Computed values

PBE gives CdMnTe₂ (cadmium manganese telluride) (space group R3m, no. 160) (uniaxial strain ε = -1.5% along [11-20]) (remark: not the ground state) a largest spin moment on one atom of 4.301 μB, an energy relative to the unstrained cell of 0.874 meV/atom and a uniaxial stress, positive in tension of -0.542 GPa.